Ti2GeN [P63/mmc] by r2SCAN meta-GGA -> current spin polarisation (positive for majority spin) 0.00 %, ħω_p (minimum over directions) 3.65 eV, plasma frequency maximized over polarization directions 5.88 eV, product of bulk resistivity and electron mean free path 10.3 10⁻¹⁶ Ω m², ρ_0λ along the optimal transport axis 8.4 10⁻¹⁶ Ω m², resistivity–mean free path product along the least favorable axis 18.4 10⁻¹⁶ Ω m²
lithium zinc germanide LiZn2Ge [Fm-3m, cubic] by r2SCAN meta-GGA -> current spin polarisation (positive for majority spin) 0.00 %, ħω_p (minimum over directions) 8.07 eV, plasma frequency maximized over polarization directions 8.07 eV, product of bulk resistivity and electron mean free path 8.3 10⁻¹⁶ Ω m², ρ_0λ along the optimal transport axis 8.3 10⁻¹⁶ Ω m², resistivity–mean free path product along the least favorable axis 8.3 10⁻¹⁶ Ω m²